r²SCAN run on CuInSO (C2/m) finished: formation energy per atom = -0.89 eV/atom
PBEsol run on cubic AuSbSn (F-43m) (remark: without LO-TO splitting) finished: highest-frequency Γ mode without LO–TO splitting = 100 cm^-1